Compound & Space group & Case & Theory & Remark & Electron affinity (EA) [eV] \\
\hline
MoSSe & P-3m1 & sheet, 1L nanosheet & r²SCAN+D3(BJ) & doubtful & 4.53 \\
H2CrO2 & Cmc2_1 & sheet, N = 2 layers & vdW-DF-cx & not the ground state & 2.11 \\
GaAl2As3 & I-4m2 & (100) surface plane, d_slab = 4.0 Å & TPSS & - & 3.65 \\
ZrSnS4 & - & sheet & HSE03 & - & 6.10 \\
Rb2KCrF6 & Fm-3m & (110) surface, 12.7 Å film & GGA-PBE & - & 2.06 \\
SnPbSSe & R3m & (11-20) surface plane, d_slab = 6.4 Å & LDA & - & 4.35 \\
BaSrPI & R3m & (11-20) surface, 9.2 Å film & HSE06@PBE & - & 1.73 \\
Si4H & - & sheet & SCAN & - & 3.73 \\
Bi2Li9Sb & Immm & (001) surface plane, d_slab = 14.0 Å & r²SCAN & - & 2.82 \\
cotunnite-type barium hydride & - & (100) surface plane, d_slab = 6.6 Å & vdW-DF-cx & - & 1.60 \\
BiSbSeTe2 & P2_1/m & sheet, N = 2 layers & r²SCAN+rVV10 & - & 4.47 \\
CaC2-type barium peroxide & - & (001) surface plane, d_slab = 10.1 Å & LAK & - & 1.72 \\